Crystal	Space group	Case	Method	Surface energy [J/m2]
CaIr2Si2	P4/nmm	(101) surface	DFT (r2SCAN)	1.67
AlRu7Ti6	R-3, rhombohedral	(13-41)-oriented surface	DFT (r2SCAN)	3.03
ordered In0.25Al0.75P	Pmn21, orthorhombic	(100)-oriented surface	DFT (r2SCAN)	0.86
Ag2Pd	I4/mmm, tetragonal	(001)-oriented surface	r2SCAN+rVV10	1.35